Calculated properties

PBEsol ΔSCF on r²SCAN+rVV10 geometries run on bare monoclinic ZrO2(-111), surface Zr atom (bonded to 6 O, and to N of the adsorbate; 0.8 Å below the adsorbate-free surface's top heavy atom) beside intact adsorbed SiMe3(NMe2), coverage 0.75 per nm² (remark: its lab check passed, but had no case like this; its calibration, in a metal, may not carry over; less sure for a transition metal in a compound) finished: Zr 3d5/2 core ionization energy (relative to the vacuum level of the surface with no adsorbate, calibrated using one experimental peak) = 186.30 eV